Simulation summary

1. BiSb3Se3Te3, 2D sheet: HSE06@PBE (remark: doubtful) IP 5.1 eV